[PBEsol] CuZn2Al6 in P-62m, No. 189: average volume per atom = 15.2 A^3/atom
[PBEsol] TiMoSi4C6 in Pmm2, No. 25: minimum optical phonon frequency ω_min at the Γ point (imaginary modes negative) = 87.28 cm⁻¹
[r²SCAN] ordered Mg0.5Zn0.5S0.5Se0.5 in R3m, No. 160, +1.5% biaxial strain in the (10-10) plane (remark: without LO-TO splitting): highest-frequency Γ mode without LO–TO splitting = 378 cm⁻¹
[PBEsol+DMFT] Ru2Ni3Ag in P4/mmm, No. 123: theoretical energy band gap = 0.00 eV